- interstitial H near the interface of amorphous SiO2 on monolayer MoS2, 0.4 Å into the monolayer MoS2 from interface 1, bonded to 1 O at charge +1, bonded to 1 S at charge -1: TASK (remark: one site in one model; includes a wider rearrangement of the stack; its depth differs with its charge; the same calculation in HSE06 missed its lab check) transition level above valence band of monolayer MoS2 (+1/-1) 1.49 eV
- In-Ga-Zn oxide (amorphous, 2:1:3 metal atomic ratio), O atom (neighbours Zn at 2.00 Å (which has 4 O), In at 2.07 Å (4 O), Zn at 2.13 Å (4 O), In at 2.20 Å (4 O); 3.01 Å from the defect) at an O vacancy holding two H (charge 0; as two H on metals; the missing O was bonded to 4 In; nearest metals In at 2.2 Å, In at 2.3 Å, In at 2.4 Å, In at 2.8 Å and Zn at 3.0 Å): LAK on r²SCAN geometries (remark: such values missed their lab check; a learned potential made the glass) quadrupole coupling C_Q of ¹⁷O -3.20 MHz, field-gradient asymmetry η 0.37
- CF$_{3}$COOH precursor or reactant on an unpassivated monoclinic HfO$_{2}$(-111) surface, molecularly adsorbed at 0.76 per nm²: ωB97M-V//r²SCAN+rVV10 (remark: not checked against measurements; at best metastable, as a reacted form is lower in r2SCAN+rVV10; a bond of the surface opens) adsorption energy (negative if bound) -2.29 eV
- process HF + Al(OH)$_{2}$(AsH$_{2}$)(H$_{2}$O) → AsH$_{3}$ + AlF(OH)$_{2}$(H$_{2}$O) in the aqueous phase, pure water as a continuum only, non-dissociated solutes at 1 mol/L: DLPNO-CCSD(T)/CBS//B3LYP-D4 plus ωB97M-V/SMD solvation (remark: checked against only a few measurements; the continuum hydrates HF too weakly) Gibbs energy of reaction at 25 °C -141.9 kJ/mol
- amorphous Ga-Zn oxide (Ga:Zn = 5:1), O atom (bonded to 3 Ga; 2.73 Å from the defect) at an O vacancy holding one H (charge -1; as H on metal; the missing O was bonded to 2 Ga and 1 Zn; nearest metals Ga at 1.6 Å, Ga at 1.6 Å, Zn at 2.3 Å, Ga at 2.9 Å and Ga at 3.1 Å): LAK on r²SCAN geometries (remark: such values missed their lab check; a learned potential made the glass; metals trap two of the electrons) quadrupole coupling C_Q of ¹⁷O 5.39 MHz
- In-Ga-Zn oxide (amorphous, 4:2:3 metal atomic ratio), Zn atom (neighbours O at 1.88, 2.12 and 2.12 Å; H at 1.57 Å; nearest metal In at 2.83 Å; 1.57 Å from the defect) at an O vacancy holding one H (charge 0; as H on metal; the missing O was bonded to 3 In and 1 Zn; nearest metals In at 1.9 Å, In at 2.4 Å, Zn at 2.5 Å, In at 2.6 Å and Zn at 3.6 Å): LAK on r²SCAN geometries (remark: a learned potential made the glass; it may ionize in a larger cell; this form is never the stable one in HSE06) net s spin on the atom (in its PAW sphere) 0.012 electrons, net p spin on the atom (in its PAW sphere) 0.008 electrons, net d spin on the atom (in its PAW sphere) 0.008 electrons
- α-cristobalite SiO$_{2}$(101) surface with 4.9 single silanol groups/nm², reaction O-Si(OEt)3* + NH2 → O-Si(OEt)2(OCHMe)* + NH3 (hydrogen abstraction by a radical; following O-H* + Si(OEt)4 → O-Si(OEt)3* + EtOH; the grafted Si is bonded to one O of the surface), simulation cell of area 1.63 nm²: HSE06-D3(BJ)//r²SCAN+rVV10 lowest unoccupied level of the slab (after the step, with any gaseous product gone, relative to vacuum) -1.15 eV
- 3C-SiC (F-43m), vanadium (V, which isn't a vacancy) on Si's site, in its lowest form at each charge: HSE06 (remark: not checked against measurements) change in formation energy at a hydrostatic volume change of -1.5% (charge -1, Fermi level at the valence band top) 138 meV, change in formation energy at a hydrostatic volume change of +1.5% (charge -1, Fermi level at the valence band top) -136 meV, change in formation energy at +2% biaxial strain in the (001) plane in the most favourable orientation (charge -1, Fermi level at the valence band top) -411 meV, change in formation energy at -1% strain under uniaxial stress along [110] in the most favourable orientation (charge -1, Fermi level at the valence band top) -9 meV, change in formation energy at +1% strain under uniaxial stress along [110] in the most favourable orientation (charge -1, Fermi level at the valence band top) -108 meV
- adsorbate-free Ru (0001) facet, N atom (bonded to C and Mo, and to Ru of the surface) of intact adsorbed Mo(NtBu)2(NMe2)2, surface coverage 0.63 nm⁻²: r²SCAN ΔSCF on r²SCAN+rVV10 geometries (remark: its lab check passed, but had no case like this; partly dissociated, with a bond stretched by over 18%) core-level N 1s binding energy (from the Fermi level, calibrated to one measured line) 397.00 eV
- hydroxylated α-Al$_{2}$O$_{3}$(0001) (15.3 bridging OH/nm²), band of the bend of CH bonded to two C and Ru (mixed with the C-C stretch of CH bonded to two C and Ru; the 3rd highest in wavenumber of 5 such; 3 modes per cell) at the reacting site after the step O-H* + Ru(EtCp)2 → O-Ru(EtCp)* + EtCpH, simulation cell of 1.4 nm²: rev-vdW-DF2 (remark: not checked against measurements; the product may have lower forms) infrared intensity (per cell, field normal to the surface) 19 km/mol
- diffusion of the pair of substitutional Mo and a vacancy on Ni sites along the Σ3 (111)[1-10] symmetric tilt grain boundary in CsCl-type NiAl: r2SCAN (remark: not checked against measurements; a lower path may exist) migration barrier (along [1-10]) 2.85 eV, migration barrier (along [11-2]) 2.85 eV, migration barrier in the easiest direction minus the bulk's 0.10 eV, migration barrier in the easiest direction minus the bulk's, plus the segregation energy -0.50 eV
- gaseous CoBr(CO), name: bromo(carbonyl)cobalt: G0W0@ωB97X-D3(BJ)//ωB97X-D3(BJ) (remark: not checked against measurements) binding energy of occupied level 1 (counted from the highest, with levels of like energy grouped) 9.1 eV, binding energy of occupied level 2 (counted from the highest, with levels of like energy grouped) 9.6 eV, binding energy of occupied level 3 (counted from the highest, with levels of like energy grouped) 9.6 eV, binding energy of occupied level 4 (counted from the highest, with levels of like energy grouped) 10.3 eV, binding energy of occupied level 5 (counted from the highest, with levels of like energy grouped) 10.5 eV, binding energy of occupied level 6 (counted from the highest, with levels of like energy grouped) 11.0 eV
- non-crystalline Ga-Zn oxide of metal composition Ga:Zn = 2:1, O atom (bonded to 1 Ga and 2 Zn; 3.81 Å from the defect) at an O vacancy (charge 0; the missing O was bonded to 2 Ga and 2 Zn; nearest metals Ga at 1.6 Å, Ga at 1.8 Å, Zn at 2.5 Å, Zn at 2.6 Å and Zn at 2.8 Å): r2SCAN (remark: such values missed their lab check; a learned potential made the glass) quadrupole coupling C_Q of ¹⁷O 5.42 MHz, field-gradient asymmetry η 0.31
- HZO (Pc), nearest-neighbor C$_{\mathrm{O}}$–Si$_{\mathrm{Hf}}$ pair, polar orthorhombic phase, Hf and Zr in alternate (001) planes, charge +2, at a 4-fold site of O, C1 symmetry, atom: the defect's Si, with 4 O and 1 C as neighbours: r2SCAN single-atom (Einstein) wavenumber (stiffest axis, with all other atoms held) 606 cm-1, single-atom (Einstein) wavenumber (middle axis, with all other atoms held) 558 cm-1, single-atom (Einstein) wavenumber (softest axis, with all other atoms held) 365 cm-1
- Ni(111) (clean surface), ordered monolayer of C6H6O (R-OH → RO* + ½ H2, R = phenyl): rev-vdW-DF2 (remark: not checked against measurements; a small difference, which magnifies errors; at one density or more, a ring has leant over, and binds through its carbons) reaction energy per added molecule (on going from 3.21 to 3.85 per nm², negative if favourable) -3.0 eV, reaction energy per added molecule (on going from 3.85 to 4.81 per nm², negative if favourable) 0.7 eV
- non-crystalline In-Ga oxide of metal composition In:Ga = 1:1, O atom (bonded to 2 In and 1 Ga; 3.89 Å from the defect) at two interstitial H from a split H2 (charge 0; as one H on metal and a hydroxyl; the metals nearest to either H are In at 1.8 Å, Ga at 2.3 Å, In at 2.7 Å, In at 2.7 Å and In at 2.8 Å): HSE06 on r²SCAN geometries (remark: such values missed their lab check; a learned potential made the glass) quadrupole coupling C_Q of ¹⁷O 4.70 MHz
- isolated neutral Re–Ir diatomic system, zero of energy at infinitely separated atoms, lowest electronic state obtained: scalar-relativistic CCSD(T) (remark: not checked against measurements; lacks spin-orbit coupling, which matters here) interaction energy (1.1 Å apart) 178.6 eV, interaction energy (1.2 Å apart) 108.0 eV, interaction energy (1.4 Å apart) 37.46 eV, interaction energy (1.5 Å apart) 20.81 eV, interaction energy (1.6 Å apart) 10.63 eV, interaction energy (1.8 Å apart) 0.910 eV
- Ru(Me-amd) adsorbed on Al/Ru-terminated RuAl(110), Me-amd: N,N'-dimethylacetamidinate: rev-vdW-DF2 net Bader charge on the adsorbate -0.27 e, work function change on adsorption (one adsorbate per 1.01 nm²) -1.20 eV, highest harmonic wavenumber of the adsorbate 3050 cm-1
- SiO2 on Si0.75Ge0.25(001) strained to Si, O atom (bonded to 2 Si at 1.61 to 1.67 Å with an angle of 131°; 3.1 Å from the defect's centre; 1.5 Å into the amorphous SiO2 from the interface) at a Si dangling bond (backed by two Si and one Ge, a centre of the Pb family) (charge -1; 0.7 Å into the Si0.75Ge0.25 from the interface) in a stack: PBEsol ΔSCF on HSE06 geometries (remark: atoms' shifts narrowly missed their lab check; one small model of the interface; the alloy is an ordered stand-in) core-level O 1s binding-energy shift (relative to the mean line inside the amorphous SiO2 without the defect) -1.42 eV, initial-state part of the O 1s shift (relative to the mean line inside the amorphous SiO2 without the defect) -0.53 eV, final-state (screening) part of the O 1s shift (relative to the mean line inside the amorphous SiO2 without the defect) -0.89 eV
- F-43m InP with [N_P] = 1.2×10²¹ cm⁻³ (6.25% of P sites), regular array of uncharged dopant atoms, r2SCAN+rVV10-optimized cell of the undoped host, spin-orbit effects omitted: TASK on r²SCAN geometries (remark: not checked against measurements) dopant scattering potential for electrons (rms matrix element times cell volume, between states 1.07 Å⁻¹ apart and 0.81 eV from the band edge) 140 eV Å³
- antipolar Pbca phase of ZrO$_{2}$ with Ca substituted on 6.25% of the cation sites and 3.12% of the O sites vacant for charge compensation, ε$_{xx}$ = ε$_{yy}$ = +2% referred to the polar phase's (001) plane, this phase's own lowest-energy orientation, one SQS realization, Zr$_{30}$Ca$_{2}$O$_{62}$: r2SCAN (remark: not checked against measurements) shortest edge of the pseudocubic cell 4.997 Å, middle edge of the pseudocubic cell 5.203 Å, longest edge of the pseudocubic cell 5.344 Å
- reaction RhO(Cp)* → Rh(Cp)* + O* on Rh(100): RPBE//rev-vdW-DF2 (remark: a bond is so stretched that an adsorbate may be little more than its pieces; the barrier may be far too high, as the path may not begin at the reactant's lowest pose) activation barrier from the adsorbed reactant 0.83 eV
- the gas-phase protolysis WOCl4 + HBr → WOBrCl3 + HCl: PBE0-D3(BJ)//ωB97X-D3(BJ) (remark: the same calculation in ωB97M-V missed its lab check on activation energies) activation enthalpy at 298 K (from separated reactants, singlet path) 28.8 kJ/mol
- O vacancy near the amorphous SiO$_{2}$/β-Ga$_{2}$O$_{3}$(010) interface, 5.8 Å deep in the a-SiO$_{2}$ layer measured from interface 1, bonded to 2 Si: r2SCAN (remark: one site in one model; includes a wider rearrangement of the stack; not converged with the cell's size; the same calculation in HSE06 missed its lab check) effective correlation energy U (charge +1) -1.37 eV